First-principles data

Compound, Space group, Case, Theory, ΔE_f [eV]
Pt₉MnLa₂, P4/mmm, "Va_Pt⁰ (site 2 of 4), 24-atom cell, from the pure elements", SevenNet-l3i5 (machine-learned potential), 0.52